Computed values

| crystal | space group | functional | density of states within about 0.4 eV of the Fermi level [states/eV per atom] |
|---|---|---|---|
| Zn$_{3}$AgBa$_{2}$Sb$_{4}$ | C222 | HSE06 | 0.202 |